Computed values

Calculations on a neutral Al-site vacancy (VAl) (14-fold site) in tetragonal ScFe4Al8 (space group No. 139) (26-atom supercell) with r²SCAN yield a density of states N(E) averaged over approximately E_F ± 0.4 eV of 0.513 states/eV per atom, a degree of spin polarisation around E_F of -37.51 %, a total spin moment per cell of 14 Bohr magnetons and a maximum local spin moment of 2.105 Bohr magnetons.

Calculations on tetragonal PtNi3CuAl3 (space group No. 99) with HSE yield a density of states N(E) averaged over approximately E_F ± 0.4 eV of 0.281 states/eV per atom.

With r2SCAN+SOC, we obtain for Se-site S (SSe) (next to 2 Ti and 1 Zr) in monoclinic ordered Zr0.5Ti0.5Se2 (space group No. 10) (1 out of 16) a density of states N(E) averaged over approximately E_F ± 0.4 eV of 0.199 states/eV per atom.

With r²SCAN, we obtain for Al-site Ga (GaAl) (site 1 of 5) in tetragonal Sr2AuAl7 (space group No. 99) (1 out of 28) a density of states N(E) averaged over approximately E_F ± 0.4 eV of 0.278 states/eV per atom.

Calculations on Al-site Ga (GaAl) (site 2 of 2) in tetragonal Fe4Al3Ge (space group No. 123) (1 out of 12) with GGA-PBEsol yield a density of states N(E) averaged over approximately E_F ± 0.4 eV of 1.015 states/eV per atom, a degree of spin polarisation around E_F of -41.26 % and a maximum local spin moment of 0.719 Bohr magnetons.

Calculations on neutral As on the Rh site (AsRh) (4-fold site) in hexagonal SrRh6SbAs3 (space group No. 187) (33-atom supercell) with r2SCAN+SOC yield a density of states N(E) averaged over approximately E_F ± 0.4 eV of 0.484 states/eV per atom.

Calculations on Ga-site In (InGa) in tetragonal WNi6Ga (space group No. 123) (1 out of 4) with GGA-PBEsol yield a density of states N(E) averaged over approximately E_F ± 0.4 eV of 0.732 states/eV per atom.

Calculations on Nb-site Ta (TaNb) in orthorhombic Ti2NbRuAl4 (space group No. 47) (1 out of 4) with r²SCAN yield a density of states N(E) averaged over approximately E_F ± 0.4 eV of 0.605 states/eV per atom.